First-principles data

We ran HISS on a (11-20)-oriented surface of BiCl6CsMn (space group P312, No. 149) (13.7 Å slab) and found that its electron affinity is 3.16 eV.
We ran rMS-RPBEl on a (100)-oriented surface of As3GaIn2 (space group Cmc21, No. 36) (4.1 Å slab) and found that its electron affinity is 3.25 eV.
When a 2D form of lead monoxide (space group P63mc, No. 186) (1 monolayer) is calculated with rVV10, the electron affinity is 2.42 eV.
When the (11-20) surface of Ba2Ag2AsSb (space group P-6m2) (9.4 Å film) is calculated with r2SCAN, the electron affinity is 2.81 eV.
We ran r²SCAN+D3(BJ) on a 2D form of Sb6Se2Te7 (space group Cm, No. 8) (1 monolayer) (remark: doubtful) and found that its electron affinity is 4.18 eV.
When a (001)-oriented surface of AuCsSSe2 (space group C2/c, No. 15) (3.5 Å slab) is calculated with MS0, the electron affinity is 2.47 eV.
We ran HISS on a (11-20)-oriented surface of AsCaHZn (space group R-3m, No. 166) (6.1 Å slab) and found that its electron affinity is 2.95 eV.
When a sheet of SbSeCl (space group P63mc) (1 layer) is calculated with LDA (remark: doubtful), the electron affinity is 5.40 eV.
We ran HSEsol on a (110)-oriented surface of Br4HgPb2 (space group C2/m, No. 12) (4.2 Å slab) and found that its electron affinity is 3.79 eV.
We ran HSE06 on a (010)-oriented surface of Hg3STe2 (space group Imm2, No. 44) (6.7 Å slab) and found that its electron affinity is 4.00 eV.
When a (010)-oriented surface of HKSn (space group P21/m, No. 11) (9.2 Å slab) is calculated with PBEsol, the electron affinity is 2.80 eV.
We ran HSEsol on a (110)-oriented surface of Ba2Bi2Mg (space group Cmc21, No. 36) (9.6 Å slab) and found that its electron affinity is 2.12 eV.
When a (100)-oriented surface of AlGa2P2Sb (space group Imm2, No. 44) (8.0 Å slab) is calculated with LDA, the electron affinity is 4.33 eV.
When a (11-20)-oriented surface of scandium sesquitelluride (space group R-3, No. 148) (10.6 Å slab) is calculated with PBEsol, the electron affinity is 4.95 eV.
When the (010) surface of Tl5Cl3Br2 (space group C2/m) (4.4 Å film) is calculated with HSE06, the electron affinity is 1.78 eV.
We ran r2SCAN on a (10-10)-oriented surface of GeInO3 (space group P-31m, No. 162) (9.2 Å slab) and found that its electron affinity is 4.13 eV.